Simulation summary

Within PET-OMAD-S+D3(BJ) (machine-learned potential), Hf3SeS5 (space group #157) (remark: without LO-TO splitting) is found to have a maximum zone-center phonon frequency (no LO-TO splitting) of 327 cm^-1.

Within PET-OMAD-S (machine-learned potential), LiCuCl2 (space group #156) (remark: without LO-TO splitting) is found to have a maximum zone-center phonon frequency (no LO-TO splitting) of 355 cm^-1.

W2MoSi6 (space group C222) was studied in GGA-PBE (remark: without LO-TO splitting), where its maximum zone-center phonon frequency (no LO-TO splitting) equals 410 cm^-1.

Within PET-MAD-S 1.6 (machine-learned potential), Zr4CN (space group Cmmm) (remark: without LO-TO splitting) is found to have a maximum zone-center phonon frequency (no LO-TO splitting) of 560 cm^-1.

ZnSiN2 (zinc silicon nitride) (space group #160) was studied in PET-MAD-S 1.6 (machine-learned potential) (remark: without LO-TO splitting), where its maximum zone-center phonon frequency (no LO-TO splitting) equals 1014 cm^-1.

Within PET-OMAD-S (machine-learned potential), YSc2InN4 (space group #119) (remark: without LO-TO splitting) is found to have a maximum zone-center phonon frequency (no LO-TO splitting) of 514 cm^-1.

Within MEAM (force field), MnFe3 (space group #65) (remark: without LO-TO splitting) is found to have a maximum zone-center phonon frequency (no LO-TO splitting) of 272 cm^-1.

NbW2CN2 (space group P-6m2) was studied in LDA (remark: without LO-TO splitting), where its maximum zone-center phonon frequency (no LO-TO splitting) equals 712 cm^-1.